DFT results

| Compound | Space group | Functional | Result |
|---|---|---|---|
| tetragonal Cs2PbSnCl6 | #123 | DFT-PBE | direction-averaged hole mass mh (harmonic mean) 0.161 mₑ |
| GaB4N5 | R3m | GFN1-xTB (tight binding) | direction-averaged hole mass mh (harmonic mean) 2.777 mₑ; modulus of rigidity (Hill average) 216.7 GPa; VRH-averaged elastic modulus E 520.9 GPa; elastic stiffness c11 616.6 GPa; elastic stiffness c12 134.9 GPa |
| cubic sodium thioantimonate (Na3SbS4) | #217 | PBEsol+D3(BJ) | direction-averaged hole mass mh (harmonic mean) 0.951 mₑ |
| monoclinic ordered Si0.25Ge0.75O2 | #5 | DFT-PBE | direction-averaged hole mass mh (harmonic mean) 2.645 mₑ |